According to DD-PBE0 on HSE06 geometries, the Cr<sub>Hf</sub> defect in m-hafnia (+2 charge state, S = 1, near-C1 symmetry) (remark: a lower, rearranged state exists) has a total spin-up minus spin-down population of the Cr atoms of 1.15 electrons, a total spin-up minus spin-down population of the Hf atoms of -0.01 electrons and a total spin-up minus spin-down population of the O atoms of 0.86 electrons.

According to DD-PBE0 on HSE06 geometries, the Cr<sub>Ga</sub> defect in beta-gallium(III) oxide [No. 12] (charge +1, spin 1, on the Ga site with 6 O at a mean 2.00 Å, about Cs symmetry) has a total spin-up minus spin-down population of the Cr atoms of 2.01 electrons, a total spin-up minus spin-down population of the Ga atoms of 0.03 electrons and a total spin-up minus spin-down population of the O atoms of -0.05 electrons.